First-principles data

1. Ga diffusion in bulk fcc Al: r2SCAN meta-GGA (remark: this method missed its lab check) activation energy including any defect formation 1.42 eV